Computed values

With HSE06 (partly with r2SCAN force constants) + T-matrix, we obtain for a Ba-for-C substitution in 3C-carborundum in F-43m (defect charge of +4) (remark: not checked against measurements; the defect's scattering is probably a little low; a weak resonance can come from the cell's size; from a small supercell, whose images affect the defect strongly) a resonant frequency of phonon–defect scattering of 2.1 THz. With HSE06 (partly with r2SCAN force constants) + T-matrix, we obtain for an Y-for-Ga substitution in rhombohedral IGZO (ZnInGaO4) in R3m (ordered approximant, zero net defect charge) (remark: not checked against measurements; the real, disordered material conducts heat much less well) a resonant frequency of phonon–defect scattering of 2.5 THz. Calculations on Cr at a substitutional site in diamond cubic elemental silicon (neutral defect with 2 unpaired electrons) with r2SCAN + T-matrix (remark: not checked against measurements; leaves out scattering by the defect's spin or reorientation) yield a resonant frequency of phonon–defect scattering of 3.0 THz. Calculations on the H interstitial in hexagonal gallium mononitride (defect charge of +1) with r2SCAN + T-matrix (remark: not checked against measurements; the defect's scattering is probably a little low; a weak resonance can come from the cell's size; rough, as an atom is too loosely held to be harmonic) yield a resonant frequency of phonon–defect scattering of 2.6 THz. With HSE06 (partly with r2SCAN force constants) + T-matrix, we obtain for Sb at a substitutional site in diamond (carbon) (neutral charge state with 1 unpaired electron) (remark: not checked against measurements; leaves out scattering by the defect's spin or reorientation; rough, as its electronic state depends on the k-points; the force constants are rough) a resonant frequency of phonon–defect scattering of 5.4 THz. Calculations on a F-for-N substitution in wurtzite indium mononitride (defect charge of +2) with HSE06 (partly with r2SCAN force constants) + T-matrix (remark: not checked against measurements; the defect's scattering is probably a little low; a weak resonance can come from the cell's size) yield a resonant frequency of phonon–defect scattering of 2.1 THz. Calculations on an Y-for-Al substitution in zinc blende aluminum monophosphide in F-43m (neutral charge state) with PBEsol (partly with r2SCAN force constants) + T-matrix (remark: not checked against measurements; from a small supercell, whose images affect the defect strongly) yield a resonant frequency of phonon–defect scattering of 1.8 THz. Calculations on an In-for-Be substitution in wurtzite beryllium monoxide (defect charge of -1) with r2SCAN + T-matrix (remark: not checked against measurements; the defect's scattering is probably a little low; a weak resonance can come from the cell's size) yield a resonant frequency of phonon–defect scattering of 3.3 THz. With HSE06 (partly with r2SCAN force constants) + T-matrix, we obtain for a H-for-O substitution in α-aluminum(III) oxide in R-3c (q = -1, H displaced from the lattice site on relaxation, similar to a vacancy–interstitial complex) (remark: not checked against measurements; the defect's scattering is probably a little low; a weak resonance can come from the cell's size) a resonant frequency of phonon–defect scattering of 3.8 THz. Calculations on a Cr-for-B substitution in cubic boron nitride (BN) in F-43m (charge state +1, 2 unpaired electrons) with r2SCAN + T-matrix (remark: not checked against measurements; the defect's scattering is probably a little low; a weak resonance can come from the cell's size; leaves out scattering by the defect's spin or reorientation) yield a resonant frequency of phonon–defect scattering of 7.1 THz. With r2SCAN + T-matrix, we obtain for a Ca-for-Ga substitution in zinc blende gallium monoarsenide in F-43m (defect charge of -1) (remark: not checked against measurements; the defect's scattering is probably a little low; a weak resonance can come from the cell's size) a resonant frequency of phonon–defect scattering of 1.4 THz. With HSE06 (partly with r2SCAN force constants) + T-matrix, we obtain for W at a substitutional site in diamond-cubic germanium (neutral defect with 2 unpaired electrons) (remark: not checked against measurements; leaves out scattering by the defect's spin or reorientation; from a small supercell, whose images affect the defect strongly) a resonant frequency of phonon–defect scattering of 1.8 THz. With PBEsol (partly with r2SCAN force constants) + T-matrix, we obtain for the H interstitial in zinc blende indium monoarsenide in F-43m (defect charge of +1) (remark: not checked against measurements; the defect's scattering is probably a little low; a weak resonance can come from the cell's size; the host's gap nearly or wholly closes in this functional; rough, as an atom is too loosely held to be harmonic) a resonant frequency of phonon–defect scattering of 0.96 THz. Calculations on a Li-for-Al substitution in zinc blende aluminium arsenide in F-43m (defect charge of -2) with PBEsol (partly with r2SCAN force constants) + T-matrix (remark: not checked against measurements; the defect's scattering is probably a little low; a weak resonance can come from the cell's size; the change in the bonds probably reaches beyond the atoms calculated) yield a resonant frequency of phonon–defect scattering of 4.1 THz. With HSE06 (partly with r2SCAN force constants) + T-matrix, we obtain for an Au-for-Al substitution in wurtzite aluminium nitride (charge state +1, 3 unpaired electrons) (remark: not checked against measurements; the defect's scattering is probably a little low; a weak resonance can come from the cell's size; leaves out scattering by the defect's spin or reorientation; from a small supercell, whose images affect the defect strongly) a resonant frequency of phonon–defect scattering of 2.5 THz. With PBEsol (partly with r2SCAN force constants) + T-matrix, we obtain for a Mn-for-Mg substitution in cubic magnesium monoxide (MgO) in Fm-3m (neutral defect with 5 unpaired electrons) (remark: not checked against measurements; leaves out scattering by the defect's spin or reorientation) a resonant frequency of phonon–defect scattering of 5.3 THz. With HSE06 (partly with r2SCAN force constants) + T-matrix, we obtain for interstitial As in bixbyite In2O3 in Ia-3 (charge +3) (remark: not checked against measurements; the defect's scattering is probably a little low; a weak resonance can come from the cell's size; rough, as an atom is too loosely held to be harmonic) a resonant frequency of phonon–defect scattering of 0.43 THz. With PBEsol (partly with r2SCAN force constants) + T-matrix, we obtain for Si on Ga's site in zinc-blende GaSb in F-43m (charge +1) (remark: not checked against measurements; the defect's scattering is probably a little low; a weak resonance can come from the cell's size; the host's gap nearly or wholly closes in this functional) a resonant frequency of phonon–defect scattering of 2.4 THz. Calculations on interstitial P in zinc-blende GeSi in F-43m (ordered model, charge +1) with r2SCAN + T-matrix (remark: not checked against measurements; the real, disordered material conducts heat much less well; rough, as an atom is too loosely held to be harmonic) yield a resonant frequency of phonon–defect scattering of 1.5 THz. Calculations on the O vacancy in monoclinic gallium sesquioxide (3-fold O site (2 Ga_oct neighbors), q = 0) with r2SCAN + T-matrix (remark: not checked against measurements; a lower structure may have been missed; this charge state may not be the stable one) yield a resonant frequency of phonon–defect scattering of 1.4 THz. With r2SCAN + T-matrix, we obtain for a Sn-for-B substitution in cubic boron monoarsenide in F-43m (defect charge of +1) (remark: not checked against measurements) a resonant frequency of phonon–defect scattering of 3.0 THz. With r2SCAN + T-matrix, we obtain for a Be-for-In substitution in zinc blende indium monophosphide in F-43m (defect charge of -1) (remark: not checked against measurements; the defect's scattering is probably a little low; a weak resonance can come from the cell's size) a resonant frequency of phonon–defect scattering of 3.2 THz. Calculations on a Sn-for-Si substitution in beta-trisilicon tetranitride (neutral charge state) with r2SCAN + T-matrix (remark: not checked against measurements; this method makes the pure crystal's conductivity far too high) yield a resonant frequency of phonon–defect scattering of 3.8 THz.